First-principles data

formula & case & theory & remark & result \\
\hline
reaction cyclo[C(C(C)(CH2))CCC(CH2)CHCH]* → cyclo[C(CC)CCC(CH2)CHCH]* + CH2* on Ru(10-15) & - & optB88-vdW//rev-vdW-DF2 & the same calculation in rev-vdW-DF2 missed its lab check & forward activation barrier from the adsorbed reactant 1.41 eV \\
*N$_{2}$H$_{4}$ → *NH$_{2}$NH + *H on Mo(110) predosed with fluorine to 10.7 atoms nm⁻² & surface cell area 1.12 nm² & RPBE//rev-vdW-DF2 & the layer has a lower arrangement that the search missed; the layer rearranges into a higher form than its reference, and a lower one may exist & forward activation barrier from the adsorbed reactant 1.34 eV; E$_{TS}$ − E(separately adsorbed products) 1.89 eV; change in apparent activation energy relative to the clean surface, both measured from the gas phase 0.20 eV \\